First-principles data

## Sr2Rh (Fm-3m), (311) surface, 10.9 Å film
HISS results
remark: doubtful: it includes the strain energy of another functional's geometry
surface energy γ: 0.45 J m⁻²

## CaTlSbCl6 (P312), (11-20) slab, 14.0 Å thick film
SevenNet-l3i5 (machine-learned potential) results
surface energy γ: 0.13 J m⁻²

## PtIn5 (I4/mcm), (110) slab, 10.5 Å thick film
vdW-DF-C09 results
remark: doubtful: it includes the strain energy of another functional's geometry
surface energy γ: 0.81 J m⁻²

## GeSi8C (R3m), (11-20) slab, 5.6 Å thick film
PET-MAD-S 1.6 (machine-learned potential) results
surface energy γ: 1.18 J m⁻²

## YCu3P2 (P-3m1), (11-20) slab, 7.9 Å thick film
optPBE-vdW results
remark: doubtful: it includes the strain energy of another functional's geometry
surface energy γ: 1.01 J m⁻²

## SrRuPb2O6 (P2_1/c), (001) slab, 12.4 Å thick film
r²SCAN results
remark: doubtful: it includes the strain energy of another functional's geometry
surface energy γ: 0.65 J m⁻²

## ScTiIr (Pnma), (010) surface, 8.6 Å film
GGA-PBEsol results
surface energy γ: 1.98 J m⁻²

## Y2NiAs2 (P63/mmc), (11-20) surface, 8.1 Å film
r²SCAN results
surface energy γ: 1.43 J m⁻²

## Zr4VN4 (I4/m), (110) slab, 9.8 Å thick film
r²SCAN results
surface energy γ: 2.73 J m⁻²

## Pd4Cu5 (I4/mmm), (100) surface, 8.0 Å film
HISS results
remark: doubtful: it includes the strain energy of another functional's geometry
surface energy γ: 1.52 J m⁻²

## CrN2 (P-6m2), (11-20) surface, 8.0 Å film
GGA-PBEsol results
surface energy γ: 3.14 J m⁻²

## Fr4TlBr5 (I4), (100) slab, 11.3 Å thick film
HSE results
remark: doubtful: it includes the strain energy of another functional's geometry
surface energy γ: 0.10 J m⁻²